Simulation summary

| crystal | space group | system | theory | remark | result | measured |
|---|---|---|---|---|---|---|
| orthorhombic Ca2BiTaO6 | Pmm2 | - | LAK | doubtful: it includes the strain energy of another functional's geometry | formation energy -2.65 eV/atom | - |
| trigonal beryllium bromide (BeBr2) | P3_121 | - | r2SCAN | - | minimum optical phonon frequency ω_min at the Γ point (imaginary modes negative) 34.95 cm-1 | - |
| RbLaIrO4 | I4mm | - | rSCAN | - | density of electronic states g(E) within roughly 0.2 eV on either side of the Fermi level 0.583 states/eV per atom | - |
| Bi2Te2S | - | sheet, +1.2% uniaxial strain along a shortest lattice vector | PET-OMat-S (machine-learned potential) | without LO-TO splitting | maximum zone-center phonon frequency (no LO-TO splitting) 222 cm-1 | - |
| tetragonal MgZnO2 | P-4m2 | +1% biaxial strain in the (001) plane | HSE06 | - | theoretical band-gap energy 3.41 eV | Mg0.5Zn0.5O (alloy): band gap = 4.5 eV (film, metastable solid solution) |
| orthorhombic IrPdNiSi6 | Imm2 | - | PBEsol | - | mean atomic volume 14.6 Å³ per atom | - |
| cubic NbCo2 | Fd-3m | - | r2SCAN | - | density of electronic states g(E) within roughly 0.2 eV on either side of the Fermi level 1.475 states/eV per atom | - |
| monoclinic HfZr4NbN6 | Cm | +3% biaxial strain in the (001) plane | LAK | - | density of electronic states g(E) within roughly 0.4 eV on either side of the Fermi level 0.360 states/eV per atom | - |
| Sn2SSe | - | nanosheet | r2SCAN | - | theoretical band-gap energy 1.42 eV | - |
| monoclinic CsNa3S2 | C2/m | - | PBEsol | doubtful | hole conductivity effective mass (directional harmonic mean) 3.697 m_e | - |
| rhombohedral PbCdS2 | R3m | at 2 GPa | PBE | - | hole conductivity effective mass (directional harmonic mean) 0.874 m_e | - |
| tetragonal MnFeNi6 | P4/mmm | - | LDA | - | magnetic moment 1.14 Bohr magnetons per atom | - |